{"formula": "free-standing HfO2 slab (parent phase: polar orthorhombic Pca21, orientation: (111), cation layers: 5)", "case": "polar axis c, with 1 × (O²⁻ added on the positive face and O²⁻ taken off on the negative face) per 45 Å² cell", "xc": "r2SCAN+rVV10", "remark": "not checked against measurements; the k-mesh can miss a band edge", "χ (bulk CBM, P⁺ surface) [eV]": 1.42}
{"formula": "free-standing Hf0.5Zr0.5O2 slab (parent phase: polar orthorhombic Pca21, orientation: (100), cation layers: 6)", "case": "polar axis c, Hf and Zr in alternate planes, with 2 H2O taken up on each face per 26 Å² cell", "xc": "one-shot HSE06 on r2SCAN+rVV10 orbitals and geometries", "remark": "not checked against measurements; sensitive to the arrangement of H; the k-mesh can miss a band edge", "depth of the bulk conduction band minimum below the vacuum level of the negative polar face [eV]": 1.48}